First-principles data

When InAlO2 (Pna21) is calculated with r²SCAN (remark: no self-trapped carrier was found), the E<sub>ST</sub> (electron) is 0.00 eV.